Simulation summary

compound, system, theory, remark, ⟨ε∞⟩
"polar orthorhombic (Pca21) HfO2 with La on 3.12% of the cation sites, Gd on 3.12% of the cation sites and compensating vacancies on 1.56% of the O sites", "stress-free, one quasi-random Hf30LaGdO63 cell", DFT-PBEsol, not checked against measurements, 5.11
"(In, Nb)-codoped t-HfO2 (P42/nmc) with dopants on 6.25% and 6.25% of cation sites, respectively", "fully relaxed, single Hf28In2Nb2O64 SQS", r²SCAN+rVV10, "not checked against measurements; the tetragonal cell is distorted, and is tetragonal only on average", 4.80
"titanium-doped ZrO2, monoclinic P21/c polymorph, 25% cation-site doping", "fully relaxed, single Zr24Ti8O64 SQS", hybrid DFT (HSE06), not checked against measurements, 4.79
charge-compensated Al-doped tetragonal Hf0.5Zr0.5O2 (P42/nmc) with Al on 6.25% of cation sites and vacancies on 1.56% of O sites, "film constrained in plane to the (001) net of the polar phase, biaxially strained by -3%, own lowest-energy orientation, alloy modeled by one Hf15Zr15Al2O63 SQS", r²SCAN+rVV10, "not checked against measurements; the tetragonal cell is distorted, and is tetragonal only on average", 4.78